Computed values

Mg2Ir4In2B in I4/mmm / r²SCAN / unscreened plasma energy of free electrons 5.40 eV / least unscreened plasma energy over polarisations 4.82 eV / lowest plasmon 15.03 eV / sunlight absorbed by an opaque piece 46 % / daylight through a 10 nm film 30 % / width of hyperbolic range 0.00 eV